[r2SCAN+U] FeMoO3 in P-1: B0 = 153 GPa
[r2SCAN meta-GGA] mu-phase W6Co7: B0 = 249 GPa
[r2SCAN meta-GGA] TiWN2 in P41, no. 76: B0 = 355 GPa
[r2SCAN+U] Mn2O3 in C2/c, no. 15: B0 = 183 GPa; vs observed: Mn2O3 (phase not stated): bulk modulus 169.1 GPa
[r2SCAN meta-GGA] Fe6GeSi in P4/mmm, no. 123: B0 = 153 GPa
[r2SCAN+rVV10] In3As5F12 in P63mc: B0 = 45 GPa
[r2SCAN+U] MgVO2 in C2/m: B0 = 175 GPa
[r2SCAN meta-GGA] Mn2NbAl in Fm-3m: B0 = 101 GPa